Calculated properties

diffusion of the pair of substitutional S and a vacancy on Al sites along the Σ5 (310)[001] symmetric tilt grain boundary in CsCl-type RuAl by r²SCAN (remark: not checked against measurements; a lower path may exist) → migration energy along [001] 1.75 eV
boron arsenide (space group F-43m), substitutional In on the B site at the B-core 30° Shockley partial, Burgers vector 1/6⟨112⟩, line along ⟨110⟩, glide plane (111), core structure: glide set, with its core atoms paired along the line, one defect per 13.5 Å of line by HSE06 on r²SCAN geometries (remark: the same calculation in r2SCAN missed its lab check in Si) → defect–dislocation interaction energy, attraction counted as positive, Fermi energy 0.12 eV above the valence band edge 1.14 eV, defect–dislocation interaction energy, attraction counted as positive, Fermi energy 1.16 eV above the valence band edge 1.14 eV
polar orthorhombic (Pca21) HfO2 with Sc on 6.25% of the cation sites and compensating vacancies on 1.56% of the O sites, clamped to the polar phase's (111) plane at -3% biaxial strain, in its own lowest orientation, one quasi-random Hf30Sc2O63 cell by HSE06 on r²SCAN+rVV10 geometries (remark: not checked against measurements) → computed band gap (counting any defect levels) 4.98 eV
the reaction 5 Ni(dmap)2(g) + 3 AlI3(g) → Ni5Al3(s) + 5 Hdmap(g) + 5 CH3N(CH3)CH2C(CH3)O(g) + 9/2 I2(g), Hdmap: 1-dimethylamino-2-propanol, dmap: 1-dimethylamino-2-propoxide by ωB97M(2) with measured sublimation enthalpies and rev-vdW-DF2's formation energy of the solid (remark: the same calculation in ωB97M-V missed its lab check) → enthalpy of reaction at 298 K 9.35 eV
aluminum nitride, interstitial O atom, net magnetization 0 μB (q = 0), 1 μB (q = -1) by DD-r²SCAN (remark: one charge is never the lowest (negative U); the carrier changes its orbital on the way; one vibration describes it poorly; such barriers missed their lab check, and real ones can be far lower) → classical barrier for hole capture at charge state -1 (configuration-coordinate diagram) 1.07 eV
o-hafnium oxide (space group Pca21), defect pair of substitutional Sr on the Hf site and substitutional Ta on the Hf site, ground-state structure at each charge state q by DD-r²SCAN (remark: not checked against measurements) → relaxation volume of the defect with charge -2, electron chemical potential at the VBM 13.7 Å^3, relaxation volume of the defect with charge -2, electron chemical potential at the CBM 10.0 Å^3
F on O's site in amorphous In-Ga-Zn oxide (In:Ga:Zn = 1:1:2), mean over sites by DD-PBE0 + transition-state theory with r²SCAN prefactors (remark: a learned potential made the glass; not checked against measurements; a lower hop is often missed; one hop doesn't show how mobile it is) → log10 of the lowest-barrier F jump rate, s⁻¹, charge state +1, T = 100 °C -9.2, log10 of the lowest-barrier F jump rate, s⁻¹, charge state +1, T = 250 °C -2.8, log10 of the lowest-barrier F jump rate, s⁻¹, charge state +1, T = 400 °C 0.8
amorphous Ga-Zn-O with Ga:Zn = 2:1, Zn atom (bonded to 4 O; to 5 O without the defect; 2.71 Å from the defect) at an O vacancy (charge +2; the missing O was bonded to 2 Ga and 2 Zn; nearest metals Ga at 2.1 Å, Ga at 2.3 Å, Zn at 2.4 Å, Zn at 2.7 Å and Ga at 3.6 Å) by r²SCAN (remark: such values missed their lab check; a learned potential made the glass) → nuclear quadrupole coupling constant C_Q of ⁶⁷Zn 20.3 MHz, η (EFG) 0.25